DFT results

At the RPBE//rev-vdW-DF2 level, MoI3/t-MoSi2(112) (Si-terminated) (remark: the same calculation in rev-vdW-DF2 missed its lab check on binding energies) shows a harmonic free energy of adsorption at 10 Pa (200 °C) of -2.47 eV, a harmonic free energy of adsorption at 10 Pa (300 °C) of -2.16 eV and a harmonic free energy of adsorption at 10 Pa (400 °C) of -1.87 eV.

According to HSE06-D3(BJ)//r2SCAN+rVV10, the etch step HF(g) → F (on 1 Hf) + H (on 1 O) (HF splitting its H-F bond, starting over Hf and O) on hydroxylated monoclinic HfO2(001), with 7.6 bridging OH per nm² (1.06 nm² cell) (remark: not checked against measurements) has a reaction energy (from the separated reactants to the product) of -1.53 eV.

According to PBE0-D3(BJ), the gas-phase reaction Ti(NMe2)3(O2CH) → TiH(NMe2)3 + CO2 (remark: not checked against measurements) has an activation enthalpy at 298 K (one step) of 167.7 kJ/mol and an activation entropy at 298 K and 1 bar (one step) of 3 J/(mol K).

At the DFT-r2SCAN level, B on Si's site next to N on C's site in 3C-SiC (F-43m) (in its lowest form at each charge) (remark: not checked against measurements) shows a relaxation volume (charge 0) of -7.0 Å³, a slope of the formation energy with tensile biaxial strain in the (001) plane (charge 0) of 135 meV/%, a slope of the formation energy with tensile strain under uniaxial stress along [110] (charge 0, minimum over orientations) of 24 meV/% and a slope of the formation energy with tensile strain under uniaxial stress along [110] (charge 0, maximum over orientations) of 119 meV/%.

According to r2SCAN+rVV10, MoCl5 adsorbed on a full inhibitor layer of trimethoxy(phenyl)silane (bound by SiPh(OMe)3 → SiC8H11O2* + CH3O*; 1.1 per nm²) on bare TiN(100) surface (1.78 nm² surface unit cell) (remark: its electronic state is in doubt) has a shortest distance from the molecule's Cl to the surface's Ti of 2.43 Å, a height of the precursor's Mo above the undisturbed layer's top heavy atom of -1.8 Å and a net Bader charge of the adsorbed molecule of -1.63 e.

At the r2SCAN with semicore states level, an O atom (bonded to 2 In and 1 Zn at 1.87 to 2.04 Å) in melt-quenched amorphous InGaZnO4 (quench rate 3 K/ps) (defect-free, melt-quenched sample 5) (remark: such values missed their lab check; a learned potential made the glass) shows a quadrupole coupling C_Q of ¹⁷O of 4.57 MHz.

According to ωB97M-V//PBE0-D3(BJ) in PySCF, the gas-phase reaction Si(NMe2)(OMe)3 → Si(NMe2)(OMe)2 + OMe (remark: not checked against measurements) has a bond dissociation enthalpy at 298 K of 513.9 kJ/mol.

At the DFT-r2SCAN level, interstitial H at the metastable form of the coincidence interface of NiAl(110) with N-terminated wurtzite AlN(000-1) (one solute atom per 0.93 nm², matched at 8:11 surface cells, rotated by 12.4°, AlN strained by 3.7% and -2.7%) (remark: not checked against measurements; an idealized interface, with no sites tried inside the AlN; the clean interface may be only metastable) shows a segregation energy from an interstitial site in bulk NiAl (negative if bound) (most stable site) of -0.79 eV.

According to rev-vdW-DF2, the band of the rock of NH2 bonded to Si (the lower in wavenumber of 2 such; 2 modes per cell) at the reacting site after the step N-H* + MoCl5 → N-MoCl4* + HCl on β-Si3N4(0001) (NH2: 6.0 nm⁻², NH: 6.0 nm⁻²) (1.5 nm² supercell) (remark: not checked against measurements; the product may have lower forms; less sure, as it couples to atoms that were held) has an infrared intensity (per cell, field normal to the surface) of 0.4 km/mol.

At the vdW-DF2 level, CHF3 adsorbate on a distorted, bare cubic TaN(100) slab (non-dissociative adsorption, θ = 0.65 nm⁻²) (remark: the same calculation in r2SCAN+rVV10 missed its lab check; the thin slab distorts; the surface is metastable, as it has a lower form) shows an adsorption energy (negative if bound) of -0.31 eV.

At the r2SCAN-D4//ωB97X-D3(BJ) level, the gas-phase dissociation PCl2(NHMe) → PCl2 + NHMe (remark: not checked against measurements) shows a bond dissociation energy at 0 K of 3.03 eV.

At the scalar-relativistic r2SCAN level, an isolated pair of neutral Ne and I atoms (lowest electronic state found, positive if the I end is positive) shows a dipole moment (1.8 Å apart) of -2.42 D, a dipole moment (2 Å apart) of -1.77 D, a dipole moment (2.2 Å apart) of -1.22 D, a dipole moment (2.4 Å apart) of -0.81 D, a dipole moment (2.6 Å apart) of -0.53 D and a dipole moment (2.8 Å apart) of -0.33 D.

At the r2SCAN+rVV10 level, TiCl4 adsorbed on a full inhibitor layer of acetylacetone (enol) (bound by Hacac → C5H7O2* + ½ H2; 2.5 per nm²) on Ru (0001), bare (1.57 nm² surface unit cell) shows a shortest distance from the molecule's Cl to an inhibitor's H of 2.71 Å, a height of the precursor's Ti above the undisturbed layer's top heavy atom of -0.1 Å and a net Bader charge of the adsorbed molecule of -0.38 e.

According to RPBE at r2SCAN's lattice, the zinc-carbon pair (ZnAl–CAl) in corundum (alumina) (charge 0, C1 symmetry, local vibrational mode: the 3rd highest of 3, mostly of atoms other than the defect's C) (remark: its lab check passed, but had no case like this) has a harmonic wavenumber of 1031 cm-1.

According to RPBE on rescaled r2SCAN geometries, a freestanding 1.12-nm-thick (110)-oriented thin film of cubic molybdenum (Im-3m) (number of atomic layers N = 5) (remark: this method missed its lab check on elements' work functions) has a work function of 4.33 eV.

At the DFT-r2SCAN level, a Ga atom (bonded to 4 O; 3.53 Å from the defect) at interstitial H (charge +1; as a hydroxyl; nearest metals Zn at 2.5 Å, In at 2.7 Å, Zn at 2.7 Å, In at 2.8 Å and Zn at 2.8 Å) in amorphous In-Ga-Zn-O (In:Ga:Zn = 3:1:1) (remark: such values missed their lab check; a learned potential made the glass) shows a quadrupole coupling C_Q of ⁷¹Ga of 16.3 MHz and a field-gradient asymmetry η of 0.55.

At the r2SCAN+rVV10 level, the etch step (*O)3Si(CH3) + H2O(g) → (*O)2Si(CH3)(OH) + *OH (H2O breaking the Si-O back bond) on α-cristobalite SiO2(101) with 4.9 Si-CH3 per nm² (1.63 nm² supercell) shows a change in the cell's outward dipole (with the products adsorbed, from the surface before the step) of 0.22 e Å.

According to ωB97M-V//ωB97X-D3(BJ), gaseous NbO(NH2) (name: amidooxoniobium) (remark: not checked against measurements) has a vertical ionization energy of 7.06 eV and an adiabatic ionization energy of 6.83 eV.

At the PBEsol on r2SCAN+rVV10 geometries level, perovskite SrTiO3 with 2 substitutional Y_Sr and 1 V_Sr in 8 formula units (lowest arrangement found, stress-free, space group Pmm2, pseudocubic axes a ≤ b ≤ c) (remark: not checked against measurements) shows a mean Born effective charge of Ti along a of 6.78 e, a mean Born effective charge of Ti along b of 6.79 e, a mean Born effective charge of Ti along c of 5.17 e, a mean Born effective charge of O along a of -3.12 e, a mean Born effective charge of O along b of -3.12 e and a mean Born effective charge of O along c of -2.58 e.

At the DFT-HSE06 level, interstitial N next to interstitial N in wurtzite GaN (P63mc) (charge +1, spin 1/2, about C1 symmetry, nucleus: Ga with 4 N at 1.93 to 1.94 Å, 2.72 Å from the atom with the most spin) (remark: the isotropic part lacks core polarization) shows a principal ⁶⁹Ga hyperfine value (smallest in size) of 49.0 MHz, a principal ⁶⁹Ga hyperfine value (middle in size) of 49.7 MHz and a principal ⁶⁹Ga hyperfine value (largest in size) of 60.6 MHz.

At the DFT-r2SCAN level, wurtzite AlN with In on 16.7% of the cation sites (stress-free, one quasi-random Al40In8N48 cell) shows a longitudinal sound speed along c at open circuit of 9.58 km/s.

At the DFT-HSE06 level, aluminum on the nitrogen site (AlN) in wurtzite aluminum nitride (P6_3mc) (charge +3, spin 1/2, about C1 symmetry, nucleus: N with 4 Al at 1.83 to 1.93 Å, 2.82 Å from the atom with the most spin) (remark: this charge is never the stable one) shows an isotropic ¹⁴N hyperfine coupling a of 16.6 MHz, an axial ¹⁴N hyperfine coupling b (A∥ = a + 2b) of 2.62 MHz, a quadrupole coupling eQVzz/h of ¹⁴N of -0.28 MHz, a field-gradient asymmetry η of 0.68, a net spin on the atom (in its Voronoi cell) of 0.058 electrons and a net s spin on the atom (in its PAW sphere) of 0.006 electrons.

According to DFT-r2SCAN, slip by 1/2[1-11] on (110) in CuPd (Pm-3m) has a slip vector length of 2.581 Å.

According to DFT-PBEsol, diffusion of the Ru self-interstitial along the Σ7 (321)[-111] symmetric tilt grain boundary in CsCl-type RuAl (remark: not checked against measurements) has a migration barrier (along [-111]) of 0.41 eV.